Simulation summary

## NaCNS (Pbcm, no. 57)
PBEsol results
direction-averaged hole mass mh (harmonic mean): 2.703 m0

## Ta (Im-3m)
LDA results
density of states within about 0.2 eV of the Fermi energy: 1.382 states/eV per atom
⟨vF⟩: 5.888 10⁵ m/s